DFT results

Si(100)-2×1 surface saturated with H–Si–Si–OH dimers, all oriented the same way within a row, surface Si atom (bonded to O and 2 Si, and to C of the adsorbate; 1.4 Å below the adsorbate-free surface's top heavy atom) beside reacted C2H2 (inserted into a surface Si-Si bond), adsorption density 0.85 nm⁻² / HSE06 ΔSCF on r2SCAN+rVV10 geometries (remark: the surface is metastable, as it has a lower form; other products may be lower) / binding energy Eb of the silicon 2p3/2 level with respect to the vacuum level of the surface without adsorbates (calibrated to one measured line) 104.80 eV / binding energy offset of the silicon 2p3/2 photoemission peak from the substrate's own peak 1.12 eV
bare (0001)-oriented β-Si3N4 surface, surface Si atom (bonded to H and 3 N; 0.2 Å below the adsorbate-free surface's top heavy atom) beside reacted AsH3 (split into AsH (on N and Si), H (on Si) and H (on N)), adsorption density 0.67 nm⁻² / PBEsol ΔSCF on r2SCAN+rVV10 geometries (remark: its lab check passed, but had no case like this; the surface is metastable, as it has a lower form; other products may be lower) / binding energy Eb of the silicon 2p3/2 level with respect to the vacuum level of the surface without adsorbates (calibrated to one measured line) 106.92 eV / binding energy offset of the silicon 2p3/2 photoemission peak from the substrate's own peak 0.19 eV
OH-terminated α-cristobalite SiO2(101) bearing 4.9 single Si–OH groups per square nanometer, Si atom (in a molecule with no bond to the surface; bonded to 3 H and N) of intact adsorbed SiH3(NMe2), adsorption density 0.61 nm⁻² / r2SCAN ΔSCF on r2SCAN+rVV10 geometries (remark: its lab check passed, but had no case like this) / binding energy Eb of the silicon 2p3/2 level with respect to the vacuum level of the surface without adsorbates (calibrated to one measured line) 106.85 eV / binding energy offset of the silicon 2p3/2 photoemission peak from the substrate's own peak -1.80 eV / initial-state contribution to the Si 2p3/2 core-level shift relative to the substrate peak -1.60 eV / Si 2p3/2 XPS shift due to final-state effects, measured from the substrate's own peak -0.20 eV
p(2×2) asymmetric-dimer phase of clean Si0.5Ge0.5(100), surface Si atom (bonded to Si and 2 Ge, and to N of the adsorbate; 0.4 Å below the adsorbate-free surface's top heavy atom) beside intact adsorbed SiMe2(NMe2)2, adsorption density 0.82 nm⁻² / HSE06 ΔSCF on r2SCAN+rVV10 geometries (remark: its lab check passed, but had no case like this; one random arrangement of the alloy; at best metastable, as a reacted form is lower) / binding energy Eb of the silicon 2p3/2 level with respect to the vacuum level of the surface without adsorbates (calibrated to one measured line) 104.95 eV / binding energy offset of the silicon 2p3/2 photoemission peak from the substrate's own peak 0.73 eV
bare CoSi2(111), ending in a Si-Co-Si trilayer, surface Si atom (bonded to 3 Co and 3 Si, and to Cl of the adsorbate; level with the adsorbate-free surface's top heavy atom; one of 2 alike) beside intact adsorbed AlMeCl2, coverage 0.91 per nm² / PBEsol ΔSCF on r2SCAN+rVV10 geometries (remark: its lab check passed, but had no case like this; at best metastable, as a reacted form is lower) / Si 2p3/2 BE (vs. EF, one-point calibration to experiment) 99.74 eV / binding energy offset of the silicon 2p3/2 photoemission peak from the substrate's own peak 0.16 eV